Simulation summary

PBEsol predicts that wurtzite AlN co-doped with Mg (8.33% of cation sites) and Zr (8.33% of cation sites) ((0001) film, in-plane biaxial strain -1%, a single quasi-random Al₄₀Mg₄Zr₄N₄₈ configuration) (remark: the same calculation in r2SCAN+rVV10 missed its lab check) has an ion-clamped dielectric constant perpendicular to c of 4.97 and an electronic dielectric constant along [0001] of 5.27.
transition-state theory on RPBE//r2SCAN+rVV10 predicts that the reaction N-SiH2(NEt2)* + N → N-SiH2(NEtCHMe)* + NH (hydrogen abstraction by a radical; following N-H* + SiH2(NEt2)2 → N-SiH2(NEt2)* + HNEt2; the grafted Si is bonded to one NH of the surface) on β-Si₃N₄(0001) (NH₂: 6.0/nm², NH: 6.0/nm²) (computational cell spanning 1.50 nm^2) (remark: not checked against measurements) has a base-10 logarithm of the forward reaction rate (s⁻¹ per vacant site) for the gaseous reactant at 1 Torr and 100 °C of 3.5, a base-10 logarithm of the forward reaction rate (s⁻¹ per vacant site) for the gaseous reactant at 1 Torr and 200 °C of 3.8, a base-10 logarithm of the forward reaction rate (s⁻¹ per vacant site) for the gaseous reactant at 1 Torr and 300 °C of 4.1 and a base-10 logarithm of the forward reaction rate (s⁻¹ per vacant site) for the gaseous reactant at 1 Torr and 400 °C of 4.3.
harmonic transition-state theory on RPBE//rev-vdW-DF2 gives HCOOH* → HCO* + OH* on Ni(111) a log10(k_1/s⁻¹), forward step, T = 200 °C of 0.8, a log10(k_1/s⁻¹), forward step, T = 300 °C of 2.7, a log10(k_1/s⁻¹), forward step, T = 400 °C of 4.1, a log10 of the reverse rate coefficient in s⁻¹ per surface site at 300 °C, for unit coverages of the reacting species of 5.1 and a base-10 logarithm of the reactive sticking coefficient at 300 °C of -13.4.
r2SCAN predicts that an O atom (bonded to 4 Zn; 3.72 Å from the defect) at an O vacancy holding two H (charge 0; as two H on metals; the missing O was bonded to 2 In and 2 Zn; nearest metals Zn at 1.9 Å, Zn at 2.3 Å, In at 2.4 Å, In at 2.6 Å and Zn at 2.7 Å) in amorphous indium zinc oxide with an atomic In:Zn ratio of 1:3 (remark: not checked against measurements; a learned potential made the glass; includes a lasting rearrangement of the glass; with the core hole its sign may differ) has an O 1s binding energy shift without final-state effects, relative to the O average in the defect-free film of 0.59 eV and an initial-state contribution to the O 1s binding energy shift, referenced to the same atom with no defect present of 0.10 eV.
HSE06 gives free-standing 1T-SnS₂ monolayer with Te at the S site (remark: such values missed their lab check) a (2+/0) CTL above the VBM of 0.38 eV, a (2+/0) CTL below the CBM of 2.14 eV and a (+2/0) charge transition level relative to the vacuum level of -7.06 eV.
r2SCAN+rVV10 gives MoCl5 adsorbed on a full inhibitor layer of 3-hexyne (bound by hexyne → C6H9* + ½ H2; 3.3 per nm²), less one molecule per cell, on clean Mo(110) surface (1.54 nm² periodic slab model) a shortest distance from the molecule's Cl to the surface's Mo of 2.41 Å, a smallest adsorbate–substrate Mo–Mo separation of 2.60 Å, a z-position of the precursor Mo relative to the top heavy atom of the undisturbed layer of -1.6 Å and an adsorbate net charge from Bader analysis of -1.86 e.
r2SCAN+rVV10 gives the reaction Hf(NMe2)4 → HfC8H24N4(H)* (in which the surface's O-H bond parts, with what it took from the surface in brackets; Hf(NMe2)4 = tetrakis(dimethylamido)hafnium) at a full inhibitor layer of pivalic acid (bound by tBuCOOH + OH* → C5H9O2* + H2O; 3.3 per nm²), less one molecule per cell, on amorphous HfO₂ surface with an OH density of 6.7 nm⁻² (1.19 nm² periodic slab model) (remark: an unconfirmed saddle; one patch of a glass that a learned potential made) a Bader charge of the reacting O atom at the transition state of -1.30 e, a Bader charge of the reacting H atom at the transition state of 0.57 e and a Bader charge of the reacting N atom at the transition state of -1.18 e.
binary-encounter-Bethe (BEB) theory on Hartree-Fock orbitals with an ωB97M-V threshold predicts that gaseous SbCl2(NHMe) (name: dichloro(methylamido)antimony) (remark: not checked against measurements) has a k_iz (Maxwellian, T_e = 2 eV) of 3.8e-16 m³/s, a k_iz (Maxwellian, T_e = 3 eV) of 3.2e-15 m³/s, a k_iz (Maxwellian, T_e = 5 eV) of 2.1e-14 m³/s and a k_iz (Maxwellian, T_e = 10 eV) of 1.1e-13 m³/s.